{"formula": "Ba1 Bi2 Rh2", "sg": "I4/mmm", "xc": "GGA-PBEsol", "density of states within about 0.2 eV of the Fermi level [states/eV per atom]": 0.764}
{"formula": "As1 B1 Ba1 Ir2", "sg": "I4mm", "xc": "GGA-PBEsol", "density of states within about 0.2 eV of the Fermi level [states/eV per atom]": 0.275}
{"formula": "Ir7 Sn1", "sg": "Fm-3m", "xc": "LAK", "density of states within about 0.2 eV of the Fermi level [states/eV per atom]": 0.695}
{"formula": "Al2 O1 Sr6", "sg": "Fm-3m", "case": "at the lattice parameters of Sr6In2O", "xc": "vdW-DF", "density of states within about 0.2 eV of the Fermi level [states/eV per atom]": 1.242}
{"formula": "Cu2 Ga1 Ni3", "sg": "Cmmm", "xc": "LDA", "density of states within about 0.2 eV of the Fermi level [states/eV per atom]": 0.565}
{"formula": "Cu8 Pd1", "sg": "I4/mmm", "xc": "MVS", "remark": "doubtful: the k-mesh, or the interpolation on it, may be too coarse", "density of states within about 0.2 eV of the Fermi level [states/eV per atom]": 0.280}
{"formula": "Ag1 F6 Pt1", "sg": "R-3", "case": "+1% axial strain in the [1-100] direction", "xc": "GGA-PBEsol", "density of states within about 0.2 eV of the Fermi level [states/eV per atom]": 0.976, "energy relative to the unstrained cell [meV/atom]": -0.151, "uniaxial stress, positive in tension [GPa]": 0.192}
{"formula": "Ta1 Ti5", "sg": "P-62m", "xc": "r2SCAN+rVV10", "density of states within about 0.2 eV of the Fermi level [states/eV per atom]": 1.326}